Computed values

Pd2AuAgSn4 in P-3m1, +1.5% uniaxial strain along [0001]
functional: SCAN
DOS within ~0.2 eV of E_F: 0.328 states/eV per atom
axial stress under uniaxial loading (tensile positive): 1.233 GPa

CdHg₂S₅Zn₂ in R3m
functional: HSE
computed lowest direct bandgap: 1.266 eV

F₂Xe in I4/mmm, pressure: 8 GPa
functional: HSE06+D3
computed lowest direct bandgap: 3.736 eV

Ag₃Ni₂Sc₃ in P6̄2m
functional: r²SCAN
ρ_calc: 6.916 g/cc
avg. NN distance r_NN: 2.701 angstrom
a-axis lattice constant: 7.060 angstrom
unit-cell edge length c: 3.203 angstrom
mean distance d_avg of the 9 nearest atoms from the Ni site: 2.695 angstrom

F₆Li₂MoNa in R3̄
functional: r2SCAN+rVV10
remark: doubtful: it includes the strain energy of another functional's geometry
formation energy per atom: -2.9 eV per atom

SrHg2Ga2 in P4/nmm, +2% biaxial strain in the (110) plane, other dimensions held
functional: r²SCAN
computed E_g: 0.0 eV

C6H16Cu2N2O12 in P-1
functional: DD-RSH-CAM
computed E_g: 1.5 eV

F₅Na in I4₁/amd, pressure: 20 GPa
functional: r²SCAN
volumetric strain: -24.21 %

Br₃KYb in Pm3̄m, (111) in-plane biaxial strain of +1.5%, no out-of-plane cell relaxation
functional: r²SCAN
remark: doubtful
hole effective mass (harmonic mean over directions): 1.412 m_e

Co₄NiPt₄ in I4/mmm
functional: GGA-PBEsol
average volume per atom: 13 A^3/atom

Al₃Fe₄Mn in P4/mmm, uniaxial [001] strain of -2%
functional: HSE
net magnetization: 1.9 Bohr magnetons per atom

36H-CSi in P3m1, +6.75% [0001]/[112̄0] shear strain
functional: GGA-PBEsol
effective mass of electrons: 0.55 m_e
measured: unstrained CSi (phase not stated): electron mass 0.6 m_e (mean value)

MgTiSi2O7 in C2
functional: HSE06+BSE
binding energy E_b of the lowest-energy direct exciton: 1.291 eV
spectral position of the lowest-energy bright exciton: 3.741 eV
strong-absorption edge at α = 10 × 10⁴ cm⁻¹: 4.072 eV
power reflection coefficient at 589 nm: 10.75 %
real part of the complex refractive index at 589 nm: 1.976

Ga₃NbTi₄ in I4/mmm
functional: r²SCAN
average volume per atom: 16 A^3/atom

Li₂NaRh₃S₆ in R3̄
functional: DSH
computed E_g: 2.4 eV

CdO₆Pb₂Se in Fm3̄m
functional: GGA-PBEsol
computed E_g: 0.4 eV